First-principles data

With r²SCAN+rVV10, we obtain for Sn3Sb2Se6 [P-3] an electronic density of states N(E_F) with SO coupling of 0.04 per eV per atom.
With DFT-r2SCAN, we obtain for NiRhPt2 [P4/mmm] an electronic density of states N(E_F) with SO coupling of 1.22 per eV per atom and an E_coh (SOC) of 5.09 eV atom⁻¹.
Calculations on Ba2Pt [R-3m] with r²SCAN+rVV10 yield an electronic density of states N(E_F) with SO coupling of 0.45 per eV per atom.
Calculations on Ni2AuGa2 [P4/mbm] with DFT-r2SCAN yield an electronic density of states N(E_F) with SO coupling of 0.40 per eV per atom.
With DFT-r2SCAN, we obtain for La4W3N10 [I4/mmm] an electronic density of states N(E_F) with SO coupling of 0.18 per eV per atom and an E_coh (SOC) of 6.29 eV atom⁻¹.
With DFT-r2SCAN, we obtain for SrCu4SbP2 [P4/mmm] an electronic density of states N(E_F) with SO coupling of 0.31 per eV per atom.
Calculations on CaHfPt2 [P4/mmm] with DFT-r2SCAN yield an electronic density of states N(E_F) with SO coupling of 0.53 per eV per atom and an E_coh (SOC) of 5.66 eV atom⁻¹.
Calculations on Y3Co2Sn7 [Cmmm] with DFT-r2SCAN yield an electronic density of states N(E_F) with SO coupling of 0.54 per eV per atom.
Calculations on MnPt2Zn [I4/mmm] with DFT-r2SCAN yield an electronic density of states N(E_F) with SO coupling of 0.20 per eV per atom and an E_coh (SOC) of 4.42 eV atom⁻¹.
Calculations on AmSe2At2 [P-1] with r²SCAN+rVV10 yield an electronic density of states N(E_F) with SO coupling of 0.69 per eV per atom.
With DFT-r2SCAN, we obtain for Ba3Pt3Zn [Cmcm] an electronic density of states N(E_F) with SO coupling of 0.54 per eV per atom.
With DFT-r2SCAN, we obtain for CaRu4Sb12 [Im-3] an electronic density of states N(E_F) with SO coupling of 0.45 per eV per atom.
Calculations on NpIr5P2 [Immm] with DFT-r2SCAN yield an electronic density of states N(E_F) with SO coupling of 0.29 per eV per atom.
With DFT-r2SCAN, we obtain for YAuSb [P63/mmc] an electronic density of states N(E_F) with SO coupling of 0.04 per eV per atom.
Calculations on Sr3RhBi3 [C2/m] with r²SCAN+rVV10 yield an electronic density of states N(E_F) with SO coupling of 0.54 per eV per atom.
With DFT-r2SCAN, we obtain for Ba2Pt2Ga [C2/c] an electronic density of states N(E_F) with SO coupling of 0.18 per eV per atom.